DFT results

crystal, symmetry, functional, wavenumber of the highest-lying longitudinal polar phonon [cm⁻¹]
As2Mg2O8Sr, #2, r²SCAN, 925
syngenite (K2Ca(SO4)2·H2O), -, r²SCAN, 3500
HoOF, R-3m, r²SCAN, 588
O2Rb2Sn, #19, r²SCAN, 624
NiSiF6, R-3, r²SCAN+U and HSE06, 857
As4Ga2SiZn, #121, r²SCAN, 392
Be3BrLi4O12P3, #218, r²SCAN, 1153
zinc triflate, #148, r²SCAN and r²SCAN+rVV10, 1311
CdMgTe2, #6, r²SCAN and r²SCAN+rVV10, 283
lead tetrafluoride, #139, r²SCAN and r²SCAN+rVV10, 635
lanthanum dioxymonocyanamide, #164, r²SCAN, 2190
In2Se3TeZn, #1, r²SCAN and r²SCAN+rVV10, 231
Dy2O7Tc2, #227, r²SCAN and HSE06, 719
O2SeSr2TeZn2, #156, r²SCAN, 594
Ca5CuO6, C2/m, r²SCAN and HSE06, 610
Te4O9, R-3, r²SCAN and r²SCAN+rVV10, 810